crystal	symmetry	method	result
Zr$_4$Zn$_2$O	#12	r²SCAN	Zr-projected mean phonon frequency 154 1/cm; Zn-projected mean phonon frequency 155 1/cm; O-projected mean phonon frequency 387 1/cm
Ag2BiInS4	Pmn21	r²SCAN+rVV10	Ag-projected mean phonon frequency 67 1/cm; Bi-projected mean phonon frequency 75 1/cm; In-projected mean phonon frequency 123 1/cm; S-projected mean phonon frequency 228 1/cm